DFT results

Q: What does BEEF-vdW on rescaled rev-vdW-DF2 geometries give for a layer of atomic F on the Si-terminated CoSi2(111) surface (4.0 F atoms/nm²) (remark: the same calculation in rev-vdW-DF2 missed its lab check on pure metals; the thin clean slab is slightly more stable with its upper planes slid)?
A: The mean adsorption energy per F atom (F taken from gaseous HF minus ½ H2, negative if exothermic) is -1.22 eV.